{"formula": "(001)-oriented monoclinic V10Mn surface", "sg": "C2/m, #12", "case": "slab thickness = 14.6 Å", "xc": "r²SCAN", "average nearest-neighbor distance ⟨dNN⟩ [Å]": 2.425, "extent of the slab's atomic coordinates along the surface normal [Å]": 13.58, "shortest interatomic distance [Å]": 2.142}
{"formula": "FeGeO3 clinopyroxene", "sg": "C2/c", "case": "(001) surface, 5.0 Å film", "xc": "r²SCAN", "average nearest-neighbor distance ⟨dNN⟩ [Å]": 1.772, "extent of the slab's atomic coordinates along the surface normal [Å]": 4.256, "shortest interatomic distance [Å]": 1.718}
{"formula": "SrPtGe3", "sg": "I4mm", "case": "(100) surface, 6.7 Å film", "xc": "r²SCAN", "average nearest-neighbor distance ⟨dNN⟩ [Å]": 2.637, "extent of the slab's atomic coordinates along the surface normal [Å]": 4.750, "shortest interatomic distance [Å]": 2.432}
{"formula": "Ti2Nb2In", "sg": "C2/m", "case": "(010) surface, 11.1 Å film", "xc": "r²SCAN", "average nearest-neighbor distance ⟨dNN⟩ [Å]": 2.723, "extent of the slab's atomic coordinates along the surface normal [Å]": 9.010, "shortest interatomic distance [Å]": 2.596}
{"formula": "(100)-oriented orthorhombic HfTiC2 surface", "sg": "Pmmn, #59", "case": "slab thickness = 9.5 Å", "xc": "r²SCAN", "average nearest-neighbor distance ⟨dNN⟩ [Å]": 2.092, "extent of the slab's atomic coordinates along the surface normal [Å]": 7.819, "shortest interatomic distance [Å]": 1.994}
{"formula": "VPt3", "case": "(001) film, about 9 Å thick ({0001} on the underlying hexagonal axes), with Rh for the outermost Pt", "xc": "GGA-PBEsol", "average nearest-neighbor distance ⟨dNN⟩ [Å]": 2.541, "z_max − z_min of the atomic positions [Å]": 6.566, "first-neighbor distance from a substitutional site to the film's host atoms [Å]": 2.505}
{"formula": "(10-10)-oriented trigonal Nb6C5N surface", "sg": "P-31m, #162", "case": "slab thickness = 9.2 Å", "xc": "r²SCAN", "average nearest-neighbor distance ⟨dNN⟩ [Å]": 2.145, "extent of the slab's atomic coordinates along the surface normal [Å]": 7.587, "shortest interatomic distance [Å]": 2.028}
{"formula": "AcZnPO", "sg": "P4/nmm", "case": "(100) surface, 10.2 Å film", "xc": "HSE", "average nearest-neighbor distance ⟨dNN⟩ [Å]": 2.395, "extent of the slab's atomic coordinates along the surface normal [Å]": 8.287, "shortest interatomic distance [Å]": 2.328}
{"formula": "(110)-oriented tetragonal Pt3Cu surface", "sg": "P4/mmm, #123", "case": "slab thickness = 3.9 Å", "xc": "r²SCAN", "average nearest-neighbor distance ⟨dNN⟩ [Å]": 2.632, "extent of the slab's atomic coordinates along the surface normal [Å]": 1.923, "shortest interatomic distance [Å]": 2.604}
{"formula": "(101)-oriented tetragonal Nb4GaSb2 surface", "sg": "I4/mcm, #140", "case": "slab thickness = 4.5 Å", "xc": "r²SCAN", "average nearest-neighbor distance ⟨dNN⟩ [Å]": 2.650, "extent of the slab's atomic coordinates along the surface normal [Å]": 3.700, "shortest interatomic distance [Å]": 2.429}
{"formula": "(110)-oriented tetragonal Pt8Pd surface", "sg": "I4/mmm, #139", "case": "slab thickness = 5.9 Å", "xc": "r²SCAN", "average nearest-neighbor distance ⟨dNN⟩ [Å]": 2.725, "extent of the slab's atomic coordinates along the surface normal [Å]": 3.800, "shortest interatomic distance [Å]": 2.717}
{"formula": "(010)-oriented monoclinic Pb4S3Se surface", "sg": "P21/m, #11", "case": "slab thickness = 10.5 Å", "xc": "HSE", "average nearest-neighbor distance ⟨dNN⟩ [Å]": 2.703, "extent of the slab's atomic coordinates along the surface normal [Å]": 8.553, "shortest interatomic distance [Å]": 2.578}
{"formula": "(010)-oriented orthorhombic HfPtSi2 surface", "sg": "Pmn21, #31", "case": "slab thickness = 5.7 Å", "xc": "r²SCAN", "average nearest-neighbor distance ⟨dNN⟩ [Å]": 2.458, "extent of the slab's atomic coordinates along the surface normal [Å]": 5.267, "shortest interatomic distance [Å]": 2.371}
{"formula": "Ba2MgF6", "case": "(100)-oriented film, thickness ≈ 8 Å, indices referred to the ordered cell, Cl substituted for the outermost F", "xc": "GGA-PBEsol", "average nearest-neighbor distance ⟨dNN⟩ [Å]": 2.248, "z_max − z_min of the atomic positions [Å]": 8.144, "first-neighbor distance from a substitutional site to the film's host atoms [Å]": 2.920}
{"formula": "bromargyrite (AgBr)", "case": "(110) slab, slab thickness = 14.0 Å", "xc": "r²SCAN", "average nearest-neighbor distance ⟨dNN⟩ [Å]": 2.823, "extent of the slab's atomic coordinates along the surface normal [Å]": 12.38, "shortest interatomic distance [Å]": 2.751}
{"formula": "(001)-oriented monoclinic Co2PdNi6 surface", "sg": "C2/m, #12", "case": "slab thickness = 14.2 Å", "xc": "GGA-PBEsol", "average nearest-neighbor distance ⟨dNN⟩ [Å]": 2.406, "extent of the slab's atomic coordinates along the surface normal [Å]": 13.22, "shortest interatomic distance [Å]": 2.322}
{"formula": "CoPTe", "sg": "Pca21", "case": "(010) surface, 5.8 Å film", "xc": "r²SCAN", "average nearest-neighbor distance ⟨dNN⟩ [Å]": 2.302, "extent of the slab's atomic coordinates along the surface normal [Å]": 4.372, "shortest interatomic distance [Å]": 2.201}
{"formula": "(11-20)-oriented rhombohedral KLaSSe surface", "sg": "R3m, #160", "case": "slab thickness = 8.6 Å", "xc": "HSE", "average nearest-neighbor distance ⟨dNN⟩ [Å]": 2.892, "extent of the slab's atomic coordinates along the surface normal [Å]": 6.701, "shortest interatomic distance [Å]": 2.725}
{"formula": "(010)-oriented orthorhombic PdCu5Zn6 surface", "sg": "Cmmm, #65", "case": "slab thickness = 5.7 Å", "xc": "r²SCAN", "average nearest-neighbor distance ⟨dNN⟩ [Å]": 2.539, "extent of the slab's atomic coordinates along the surface normal [Å]": 4.012, "shortest interatomic distance [Å]": 2.486}
{"formula": "(11-20)-oriented trigonal CsRbZn2P2 surface", "sg": "P-3m1, #164", "case": "slab thickness = 6.1 Å", "xc": "HSE", "average nearest-neighbor distance ⟨dNN⟩ [Å]": 2.651, "extent of the slab's atomic coordinates along the surface normal [Å]": 5.326, "shortest interatomic distance [Å]": 2.209}
{"formula": "Y5Ir2", "case": "(001)-oriented film, about 7 Å thick, with copper in place of the outermost iridium", "xc": "GGA-PBEsol", "average nearest-neighbor distance ⟨dNN⟩ [Å]": 2.725, "z_max − z_min of the atomic positions [Å]": 5.661, "first-neighbor distance from a substitutional site to the film's host atoms [Å]": 2.737}
{"formula": "SrFe2P2", "sg": "I4/mmm", "case": "(101) surface, 3.6 Å film", "xc": "GGA-PBEsol", "average nearest-neighbor distance ⟨dNN⟩ [Å]": 2.363, "extent of the slab's atomic coordinates along the surface normal [Å]": 2.580, "shortest interatomic distance [Å]": 2.188}
{"formula": "(100)-oriented tetragonal YMn2Si2 surface", "sg": "I4/mmm, #139", "case": "slab thickness = 3.8 Å", "xc": "GGA-PBEsol", "average nearest-neighbor distance ⟨dNN⟩ [Å]": 2.448, "extent of the slab's atomic coordinates along the surface normal [Å]": 2.387, "shortest interatomic distance [Å]": 2.335}
{"formula": "Rh2In2Sn", "sg": "P-3m1", "case": "(10-10) surface, 3.8 Å film", "xc": "r²SCAN", "average nearest-neighbor distance ⟨dNN⟩ [Å]": 2.630, "extent of the slab's atomic coordinates along the surface normal [Å]": 2.776, "shortest interatomic distance [Å]": 2.608}
{"formula": "MgPtAgGa", "sg": "F-43m", "case": "(110) surface, 4.5 Å film", "xc": "r²SCAN", "average nearest-neighbor distance ⟨dNN⟩ [Å]": 2.597, "extent of the slab's atomic coordinates along the surface normal [Å]": 2.705, "shortest interatomic distance [Å]": 2.504}
{"formula": "Ba2AgSi", "case": "(11-20)-oriented film, thickness ≈ 9 Å, indices referred to the ordered cell, Cu substituted for the outermost Ag", "xc": "GGA-PBEsol", "average nearest-neighbor distance ⟨dNN⟩ [Å]": 2.786, "z_max − z_min of the atomic positions [Å]": 6.841, "first-neighbor distance from a substitutional site to the film's host atoms [Å]": 2.347}
{"formula": "InAs", "sg": "P42/mnm", "case": "(001) surface, 8.6 Å film", "xc": "HSE", "average nearest-neighbor distance ⟨dNN⟩ [Å]": 2.593, "extent of the slab's atomic coordinates along the surface normal [Å]": 6.944, "shortest interatomic distance [Å]": 2.573}
{"formula": "(11-20)-oriented trigonal RbKCd2As2 surface", "sg": "P-3m1, #164", "case": "slab thickness = 6.8 Å", "xc": "HSE", "average nearest-neighbor distance ⟨dNN⟩ [Å]": 2.826, "extent of the slab's atomic coordinates along the surface normal [Å]": 4.969, "shortest interatomic distance [Å]": 2.497}
{"formula": "(110)-oriented monoclinic FeNi3P2 surface", "sg": "C2/c, #15", "case": "slab thickness = 13.5 Å", "xc": "r²SCAN", "average nearest-neighbor distance ⟨dNN⟩ [Å]": 2.151, "extent of the slab's atomic coordinates along the surface normal [Å]": 12.10, "shortest interatomic distance [Å]": 2.102}
{"formula": "trigonal MnSeF", "sg": "P3m1, #156", "case": "2D slab, 4L", "xc": "r2SCAN+rVV10", "average nearest-neighbor distance ⟨dNN⟩ [Å]": 2.276, "z_max − z_min of the atomic positions [Å]": 18.50, "average interlayer spacing [Å]": 5.323}
{"formula": "monoclinic PtSnNb2S8", "sg": "Pm, #6", "case": "2D slab, 2L", "xc": "r2SCAN+rVV10", "average nearest-neighbor distance ⟨dNN⟩ [Å]": 2.440, "z_max − z_min of the atomic positions [Å]": 8.883, "average interlayer spacing [Å]": 5.726}
{"formula": "(0001)-oriented trigonal Ti6Bi2N surface", "sg": "P-3m1, #164", "case": "slab thickness = 4.8 Å", "xc": "r²SCAN", "average nearest-neighbor distance ⟨dNN⟩ [Å]": 2.271, "extent of the slab's atomic coordinates along the surface normal [Å]": 3.295, "shortest interatomic distance [Å]": 2.049}